TiS [P-6m2], (11-20) surface, 6.4 Å film; LDA; average nearest-neighbor distance: 2.376 Å; slab thickness d between the centres of the outermost atoms: 5.120 Å; min. internuclear distance: 2.350 Å
In₂Ga₃N₂As₃(100) surface [Imm2, No. 44], 5.8 Å thick film; PBE; average nearest-neighbor distance: 2.279 Å; slab thickness d between the centres of the outermost atoms: 4.813 Å; min. internuclear distance: 1.957 Å
NiPt, (110) film, about 12 Å thick ({100} on the underlying cubic axes), with Cu for the outermost Pt; PBE; average nearest-neighbor distance: 2.555 Å; thickness excluding van der Waals radii: 9.335 Å; separation between a replacement atom and the closest atom in the rest of the thin film: 2.538 Å
ordered Cd₀.₅Zn₀.₅O(11-20) surface [P3m1, No. 156], 6.9 Å thick film; PBE; average nearest-neighbor distance: 1.994 Å; slab thickness d between the centres of the outermost atoms: 5.504 Å; min. internuclear distance: 1.891 Å
GaTe (gallium telluride) [R3m, No. 160], freestanding sheet, 2L; r2SCAN+D3(BJ); average nearest-neighbor distance: 2.546 Å; thickness excluding van der Waals radii: 13.45 Å; average interlayer spacing: 8.500 Å
1T-NiTe2 [P-3m1], (11-20) surface, 3.9 Å film; PBE; average nearest-neighbor distance: 2.477 Å; slab thickness d between the centres of the outermost atoms: 1.796 Å; min. internuclear distance: 2.477 Å
In₃GaTeSe₃ [Cm, No. 8], freestanding sheet, 1 layer thick; PBE+D3(BJ); average nearest-neighbor distance: 2.614 Å; thickness excluding van der Waals radii: 5.412 Å; unit cell dimension a: 4.046 Å; length of lattice vector b: 6.990 Å
pyrite-type NiAs₂(001) surface [Pa-3, No. 205], 11.6 Å thick film; PBE; average nearest-neighbor distance: 2.332 Å; slab thickness d between the centres of the outermost atoms: 9.555 Å; min. internuclear distance: 2.291 Å